DFT results

## aminated monoclinic HfO2(001) (bridging NH2: 3.8 nm⁻², bridging OH: 3.8 nm⁻²), surface Hf atom (bonded to 5 O and N, and to S of the adsorbate; 1.2 Å below the adsorbate-free surface's top heavy atom) beside intact adsorbed EtSH, adsorbate coverage of 0.95 per nm²
PBEsol ΔSCF on r²SCAN+rVV10 geometries results
remark: its lab check passed, but had no case like this; the surface is metastable, as it has a lower form; its calibration, in a metal, may not carry over; less sure for a transition metal in a compound
Hf 4f7/2 binding energy (referenced to the vacuum level of the adsorbate-free surface, calibrated to one measured line): 20.22 eV